Computed values

r2SCAN+rVV10 predicts that (cyclopentadienyl)tris(dimethylamido)hafnium adsorbed on a full inhibitor layer of CF3COOH (bound by CF3COOH + OH* → C2O2F3* + H2O; 4.2 per nm²), less one molecule per cell, on OH-terminated amorphous HfO<sub>2</sub> (6.7 OH nm⁻²) (1.19 nm² periodic slab model) (remark: not checked against measurements; one patch of a glass that a learned potential made) has a molecular adsorption energy (negative if bound) of -0.96 eV.